[transition-state theory on RPBE//r2SCAN+rVV10] α-cristobalite SiO2(101) surface with a single-silanol density of 4.9 nm⁻², reaction O-Mn(iPr-amd)* + H2O → O-Mn(OH)* + HiPr-amd (co-reactant's ligand exchange; following O-H* + Mn(iPr-amd)2 → O-Mn(iPr-amd)* + HiPr-amd; the grafted Mn is bonded to one O and one OH of the surface; iPr-amd = N,N'-diisopropylacetamidinato), lateral cell area of 1.63 nm² (remark: r2SCAN+rVV10 missed its lab check on barriers; a higher saddle may lie on the way; a lower path may exist; the saddle may be that of another motion): lg(k/s⁻¹), adsorbed state → TS, at 300 °C = 11.7, lg(k/s⁻¹), adsorbed state → TS, at 400 °C = 12.2
[DD-PBE0 on HSE06 geometries] alpha-Al2O3 in R-3c, Hf on Al's site next to Zr on Al's site, charge -1, spin 1/2, about C1 symmetry, nucleus: O with 2 Al at 1.74 to 1.84 Å, 1 Hf at 2.07 Å and 1 Zr at 2.14 Å, 2.14 Å from the atom with the most spin: isotropic hyperfine parameter a for ¹⁷O = 0.90 MHz, anisotropic ¹⁷O hyperfine coupling constant b (A∥ = a + 2b) = -3.72 MHz, e²qQ/h for ¹⁷O = -2.12 MHz, ∫(ρ↑ − ρ↓) dV over the atom's Voronoi cell = 0.050 electrons
[LDA] t-phase Hf0.5Zr0.5O2 (P42/nmc) doped with 12.5% Ta (cation-site basis) and 6.25% N (anion-site basis), no applied stress, one SQS realization with cell contents Hf14Zr14Ta4O60N4 (remark: the same calculation in r2SCAN+rVV10 missed its lab check): energy above the polar orthorhombic phase (Pca2_1) = 50.5 meV per formula unit
[r2SCAN] SiC (silicon carbide) in F-43m, substitutional Ta on the Si site at the C-core 30° Shockley partial, Burgers vector 1/6⟨112⟩, line along ⟨110⟩, glide plane (111), core structure: glide set, with its core atoms paired along the line, one defect per 12.3 Å of line: shortest interatomic distance from Ta in the bulk crystal (charge state +1) = 2.02 Å, q_Löwdin(Ta), bulk, defect charge +1 = 1.25 e
[r2SCAN ΔSCF on r2SCAN+rVV10 geometries] pristine InP(110), C atom (bonded to 3 H and Si; one of 2 alike) of intact adsorbed SiMe2(NMe2)2, adsorbate coverage of 0.68 per nm² (remark: not checked against measurements): C 1s core-electron binding energy shift (ΔCEBE) from C with 3 H and one Si as bonded neighbors in an isolated Me2Si(NMe2)2 molecule = -0.10 eV, C 1s XPS binding energy shift due to initial-state effects, relative to C attached to 3 H and Si in bis(dimethylamino)dimethylsilane (BDMADMS) vapor = 1.13 eV, final-state contribution to the C 1s binding-energy shift relative to C bonded to 3 H and Si in gas-phase SiMe2(NMe2)2 = -1.23 eV
[DD-r2SCAN] alpha-gallium nitride, defect pair of Li on the Ga site and a Li interstitial, lowest-energy configuration for each charge state (remark: not checked against measurements): (+/0) charge transition level above the VBM = 0.52 eV, pressure coefficient of the (+1/0) transition level relative to the valence band maximum = -9 meV/GPa, d(EC − ET)/dp, +1/0 level = 47 meV/GPa
[r2SCAN] interstitial S at the asymmetric 52.2° grain boundary (3 -4 0)/(2 -11 10) (Σ75) in bcc Mo, site ranked 67 of 93 from the most stable by a learned potential, 0.67 solute atoms per nm²: minimum S-Mo internuclear distance = 2.29 Å, Bader-analysis charge state of the sulfur solute (negative = electrons gained) = -1.17 e, volume of the Voronoi polyhedron around the S solute = 13.9 Å³
[r2SCAN+rVV10] unsupported 6-cation-layer Hf0.5Zr0.5O2 (001) slab cleaved from the monoclinic P21/c phase, Hf and Zr in alternate planes, 2×1 cell, bare, doped with 2 Y for Hf and 1 O vacancy per 53 Å² cell, dopants in the second cation layer at the face with the lower vacuum level before doping (remark: not checked against measurements): dissolution energy of bixbyite Y2O3 with displaced host cations forming monoclinic HfO2 = 0.499 eV per Y, change in vacuum level difference upon doping (initially higher-E_vac face minus initially lower-E_vac face) = -0.60 eV
[PBEsol on r2SCAN geometries] V atom inserted into amorphous W50Si20N30, optimized from starting points in the largest free-volume pockets, avg. over sites (remark: the same calculation in r2SCAN missed its lab check; a learned potential made the glass; the glass settled further at some sites; single hops understate the barrier to diffusion): smallest single-jump activation barrier = 1.65 eV, E_sol(TS) of the lowest-barrier hop, ref. bulk V = 0.60 eV
[r2SCAN+rVV10] Cl2 on an initially clean (10-10) surface of AlN, molecular adsorbate, areal density 1.08 nm⁻² (remark: not checked against measurements; at best metastable, as a reacted form is lower in r2SCAN+rVV10): E_slab+ads − E_slab − E_ads,free = -1.28 eV
[PBEsol] hydroxylated m-HfO2(-111) with 2.3 terminal and 2.3 bridging OH groups per nm², band of the bend of OH bonded to Al and Hf (the higher in wavenumber of 2 such; one mode per cell) at the reacting site after the step O-H* + AlEt3 → O-AlEt2* + C2H6, A_cell = 1.3 nm² (remark: such values missed their lab check in r2SCAN+rVV10; the product may have lower forms): ω_harm = 917 cm^-1
[r2SCAN+rVV10] fluorine-modified bixbyite In2O3(111) with bridging fluorine at an areal density of 3.4 atoms/nm², etch step *InF + HF(g) → *InF-F + H (on 1 O) (HF splitting its H-F bond), at a site with one In that starts bonded to O at 2.15, O at 2.16, O at 2.20, O at 2.25, O at 2.27 and F at 2.28 Å, 1.78 nm² cell (remark: not checked against measurements): E_ads of the reactant (negative if bound) = -1.14 eV, reaction energy from separated reactants to product = -1.19 eV
[r2SCAN+rVV10//rev-vdW-DF2] the reaction Si2H6* → SiH3SiH2* + H* on Si-terminated CoSi2(111) precovered with 3.6 CO per nm², 1.12 nm² cell (remark: the same calculation in rev-vdW-DF2 missed its lab check on clean surfaces' barriers; an adsorbed state may be short-lived): reverse activation energy relative to the separately adsorbed products = 1.20 eV
[ωB97M-V//ωB97X-D3(BJ)] gaseous SePhCl, name: chloro(phenyl)selenium: Se(4p) character of the hole left by vertical ionisation = 79 %, Cl(3p) character of the hole left by vertical ionisation = 18 %, r_rms of the orbital vacated on vertical ionisation = 1.6 Å
[rev-vdW-DF2//r2SCAN+rVV10] β-Si3N4(0001) with 6.0 NH2 and 6.0 NH per nm², etch step (*N)2Si(OH)2 + H2O(g) + NH3(g) → (*N)Si(OH)3 + *NH + NH3(g) (H2O breaking the Si-N back bond, with NH3 as the proton's relay; once the site has reacted with 1 H2O; the site also has a dative bond to *NH2), 1.50 nm² cell (remark: r2SCAN+rVV10 missed its lab check on barriers; a barrierless path may exist; a higher saddle may lie on the way; a lower path may exist; other bonds change too; the saddle covers only a later part of the step; the saddle covers only part of the step): reverse barrier from the adsorbed products = 3.48 eV
[transition-state theory on RPBE//r2SCAN+rVV10] Ge(111), with one H on each top Ge atom, reaction Ge-H* + ZnEt2 → Ge-ZnEt* + C2H6 (ligand exchange on a hydrogen-ended surface), 1.25 nm² cell (remark: not checked against measurements): log rate (base 10, s⁻¹ per free site) with the gas at 1 Torr as the initial state, at 100 °C = -18.4, log rate (base 10, s⁻¹ per free site) with the gas at 1 Torr as the initial state, at 200 °C = -14.3, log rate (base 10, s⁻¹ per free site) with the gas at 1 Torr as the initial state, at 300 °C = -11.6, log rate (base 10, s⁻¹ per free site) with the gas at 1 Torr as the initial state, at 400 °C = -9.7
[HSE06 on r2SCAN geometries] amorphous In-Ga-Zn-O (In:Ga:Zn = 2:1:2), nearest metal to an H on metal at an O vacancy holding one H (charge +1) (remark: such values missed their lab check, which had only other elements; a learned potential made the glass; some sites include a lasting rearrangement of the glass): average magnitude of C_Q = e²qQ/h for ¹¹⁵In over 4 sites where the species is In = 337 MHz, smallest absolute ¹¹⁵In quadrupole coupling constant C_Q among 4 sites where the atom is In = 237 MHz, largest ¹¹⁵In NMR quadrupolar coupling magnitude C_Q among 4 sites where the atom in question is indium = 451 MHz, site-to-site variation in the absolute ¹¹⁵In quadrupole coupling constant C_Q (1σ, 4 indium sites) = 109 MHz
[optB88-vdW//rev-vdW-DF2] HfF2 adsorbed on the Hf/N termination of HfN(100) (remark: the same calculation in rev-vdW-DF2 missed its lab check): ΔEf (vs. Hf(s), HF(g), H2(g)) = -4.49 eV
[B3LYP-D4/C-PCM] the first transition state in the aqueous cleavage of the Si-O bond of Si(OH)3-OSi(NH2)3 (a cluster model of silicon oxynitride) by HF with H3O⁺, 3 further explicit waters, etchant at 1 mol/L, its parts already together, associative path; at this point: Si-F forms: Si(central)–O(leaving) bond length = 1.646 Å, imaginary frequency magnitude = 184 cm^-1, length of the forming Si–F bond = 2.221 Å, ∠(forming bond, bond to LG) = 83 °
[r2SCAN+rVV10 with HSE06 band edges] 2H-molybdenum ditelluride in P63/mmc, O interstitial, best-case growth conditions for incorporation, μ_O = -2.78 eV with the elemental standard state as zero (remark: a lower state may be missing; the defect may not keep this charge in a larger cell; not checked against measurements): defect formation energy ΔHD,q (q = -2, EF = EV) = 4.81 eV
[HSE06 on r2SCAN geometries] amorphous oxide of In and Zn in the atomic ratio 1:1, In atom (with a share of the trapped electrons; neighbours O at 2.08, 2.09 and 2.10 Å; nearest metal Zn at 2.60 Å; 1.22 Å from the defect) at an O vacancy (charge 0; the missing O was bonded to 1 In and 2 Zn; nearest metals In at 1.2 Å, Zn at 1.8 Å, Zn at 1.8 Å, In at 3.4 Å and Zn at 3.5 Å) (remark: such values missed their lab check, which had only other elements; a learned potential made the glass): quadrupole coupling constant C_Q of ¹¹⁵In = 95 MHz, quadrupole asymmetry parameter η = 0.62
[LAK on r2SCAN geometries] InGaZnO4 (R3m) with Ce on 11.1% of the In sites (1.4×10²¹ cm⁻³), crystal with Ga and Zn in separate layers, periodic array of neutral dopants, at the undoped r2SCAN lattice, no spin-orbit coupling (remark: not checked against measurements; one dopant per cell can't show mixed charge states; dopant states pin the Fermi level, so the carrier count is an estimate): free-electron density normalized to the dopant density (n/N_dop) = 0.31
[PBEsol ΔSCF on r2SCAN+rVV10 geometries] Ru(0001)-p(2×2)-O (θ = 1/4, hcp sites), Cl atom (in Cl4W; bonded to W, and to 2 Ru of the surface; Cl-W 2.57 Å, Cl-surface Ru 2.51 to 2.62 Å) of reacted WCl6 (split into Cl4W (on O and Ru) and 2 × Cl (on Ru)), adsorbate coverage of 0.99 per nm² (remark: its lab check passed, but had no case like this; other products may be lower): Cl 2p3/2 core-level binding energy relative to EF (calibrated against one experimental peak) = 199.05 eV
[TASK on r2SCAN+rVV10 geometries] a shorted capacitor of polar (Pca21) Hf0.5Zr0.5O2 (001) between Si-ended CoSi2(001) electrodes, 8 cation planes thick, ordered alloy, fluorite-type CoSi2 strained to fit the film, abrupt single-domain model, polarization counted from cubic fluorite, with 1 O added for each outermost cation at its top interface, polarized toward the top interface (remark: not checked against measurements; the electrode is strained by up to 5.1%; an electrode reconstructed): ΔΦBn (top interface, vs. stoichiometric interface) = -0.41 eV
[rev-vdW-DF2] reaction Al(EtCp)I2* → Al(EtCp)I* + I* on Al/Ir-terminated IrAl(110) (remark: this method missed its lab check; DFT didn't follow the whole path): apparent activation energy relative to the gas-phase reactant = -3.63 eV
[r2SCAN] tetragonal (P42/nmc) ZrO2 with La on 3.12% of the cation sites and H on 1.56% of the anion sites, stress-free, one quasi-random Zr31LaO63H cell (remark: the same calculation in r2SCAN+rVV10 missed its lab check): energy above the polar orthorhombic phase (Pca2_1) = 34.6 meV per formula unit
[r2SCAN] amorphous oxide of Ga and Zn in the atomic ratio 1:2, Zn atom (bonded to 4 O; 2.37 Å from the defect) at an O vacancy (charge 0; the missing O was bonded to 1 Ga and 3 Zn; nearest metals Ga at 1.4 Å, Zn at 2.0 Å, Zn at 2.4 Å, Zn at 2.5 Å and Ga at 3.4 Å) (remark: not checked against measurements; a learned potential made the glass; includes a lasting rearrangement of the glass; with the core hole its sign may differ): initial-state chemical shift of the Zn 1s binding energy from its mean in the defect-free film = -0.21 eV, Zn 1s binding energy shift in the initial-state approximation, relative to the same atom without the defect = -0.92 eV
[optB88-vdW//rev-vdW-DF2] reaction IrCl3* + Si* → IrCl2* + SiCl* on Ir(111) precovered with 7.8 Si per nm², lateral cell area: 1.03 nm² (remark: the same calculation in rev-vdW-DF2 missed its lab check on clean surfaces' barriers; only an estimate, as no saddle converged; the clean surface's value is doubtful; the top lies below the separated reactants or products): ΔΔE_TS (covered − clean, each vs. gas phase) = 0.26 eV
[r2SCAN] grain boundary diffusion of B along the Σ3(111)[1-10] symmetric tilt boundary of fcc Cu (remark: this method missed its lab check): activation energy for diffusion along [1-10] (including any defect formation energy) = 0.73 eV, activation energy for diffusion along [11-2] (including any defect formation energy) = 0.73 eV, minimum activation energy over directions, referenced to bulk diffusion = -0.23 eV, difference between grain-boundary and bulk activation energies plus segregation energy (lowest-barrier direction) = -0.22 eV
[r2SCAN on HSE06 geometries] hexagonal boron nitride, defect pair of Mg on the B site and Mg on the B site, at the measured lattice, charge -1, spin 1/2, about C1 symmetry, nucleus: N with 3 B at 1.42 to 1.47 Å, 2.45 Å from the atom with the most spin (remark: this charge is never the stable one): CQ(¹⁴N) = 0.41 MHz, ∫(ρ↑ − ρ↓) dV over the atom's Voronoi cell = 0.031 electrons
[PBE0-D3(BJ) on r2SCAN+rVV10 geometries] amorphous CaMgSi2O6, reaction Si-O + NH3 → Si-NH2 + H-O of one molecule with one Si-O bond, at one 1.65 Å bond picked for a low product, with the attacked Si bonded to 4 O, and the leaving O to 1 Si and 2 Mg at angles of 113° and 125° to the bond (remark: barely checked against measurements; a learned potential made the glass; probably about 0.2 eV too low, to judge by coupled cluster on molecules; the search is unsure in glasses with a metal): energy of the transition state with respect to the separated reactants (free molecule and glass) = 2.12 eV
[DD-RSH-CAM] B-Nb2O5 in C2/c, Au on Nb's site: nearest-neighbour distance dNN of Au (neighbour: O), charge 0 = 1.94 Å, displacement of Au from the lattice site in charge state 0 = 0.22 Å, nearest-neighbour distance dNN of Au (neighbour: O), charge -2 = 1.95 Å, displacement of Au from the lattice site in charge state -2 = 0.20 Å, nearest-neighbour distance dNN of Au (neighbour: O), charge -3 = 2.06 Å, displacement of Au from the lattice site in charge state -3 = 0.13 Å